First-principles data

CuBe (Pm-3m)
functional: DFT (PBEsol)
formation energy: -0.13 eV per atom

Ta5NbC3 (P31m)
functional: DFT (r2SCAN)
formation energy: -0.68 eV per atom

Sc4Pt3AuHg4 (P4mm)
functional: DFT (r2SCAN)
formation energy: -0.80 eV per atom

PbBi3Sb6 (R3m)
functional: r2SCAN+rVV10
formation energy: 0.01 eV per atom

ScNb9 (P4/m)
functional: DFT (r2SCAN)
formation energy: 0.06 eV per atom

Sr3Co4Ge4 (I-43m)
functional: DFT (r2SCAN)
formation energy: -0.34 eV per atom

MgSb3Te2 (P-3m1)
functional: r2SCAN+rVV10
formation energy: -0.22 eV per atom

ZrSnO4 (Pmmm)
functional: hybrid DFT (HSE06)
formation energy: -2.61 eV per atom

Ag3VSe4 (P-43m)
functional: DFT (r2SCAN)
formation energy: -0.39 eV per atom

BaTeF6 (P-1)
functional: r2SCAN+rVV10
formation energy: -3.05 eV per atom

LiCu2AlS4 (I-4)
functional: DFT (r2SCAN)
formation energy: -0.78 eV per atom

Y3InN2 (P6_3/mmc)
functional: rev-vdW-DF2
formation energy: -1.44 eV per atom

MgSb4O11 (C2)
functional: DFT (r2SCAN)
formation energy: -1.69 eV per atom

TiMo2C3 (R-3m)
functional: DFT (r2SCAN)
formation energy: -0.43 eV per atom

Be12SiB6 (P3m1)
functional: DFT (PBEsol)
formation energy: -0.01 eV per atom

Cs3CuSnTe4 (P2_12_12_1)
functional: DFT (r2SCAN)
formation energy: -0.82 eV per atom